Simulation summary

compound, space group, functional, result
orthorhombic PbSO₄ (lead sulphate), Pnma, DFT (r2SCAN), shortest S–O bond length 1.46 Å; shortest Pb–O bond length 2.43 Å
tetragonal Ba₂Au₃SnGe₄, P4̄m2, DFT (r2SCAN), shortest Au–Ge bond length 2.61 Å; shortest Sn–Ge bond length 2.79 Å; shortest Ba–Ge bond length 3.49 Å